Computed values

crystal  symmetry  system  theory  remark  result
Ca2BiTaO6  P21/c  -  DFT-PBE  doubtful: it includes the strain energy of another functional's geometry  ΔH_f -2.43 eV/atom
CrPI  P-6m2  keeping the MoPI lattice  DFT-PBE  -  magnetization M 0.87 μB/atom
ordered GaTe0.5Se0.25S0.25  -  isolated sheet, strained +2.4% along both in-plane axes  DFT (LDA)  doubtful  ionisation energy 5.64 eV
ZrSi5N8  I-4  -  DFT (LDA)  -  calculated band gap 3.24 eV